| Formula | Space group | Method | Result |
|---|---|---|---|
| triclinic MgCo₅(P₂O₇)₄ | P1̄ | r2SCAN+U | electrons per atom (filled shells, Co 3d) 6.8; band centre from the valence band top (filled shells, Co 3d) -4.89 eV; electrons per atom (filled shells, P 3p) 1.1; band centre from the valence band top (filled shells, P 3p) -6.00 eV; electrons per atom (filled shells, O 2p) 5.1; band centre from the valence band top (filled shells, O 2p) -3.75 eV |
| tetragonal VFeZn | I4mm | r2SCAN with spin–orbit coupling | spin magnetisation 0.10 T |
| monoclinic MgAg₄Ga₃ | C2/m | r²SCAN | unscreened plasma energy of free electrons 7.15 eV; least unscreened plasma energy over polarisations 6.47 eV; lowest plasmon 10.02 eV; plasmonic quality −ε1/ε2 at 633 nm 1.4; sunlight absorbed by an opaque piece 18 %; daylight through a 10 nm film 20 % |
| orthorhombic Ca₃InGa | Cmcm | r²SCAN | energy of formation -0.43 eV per atom |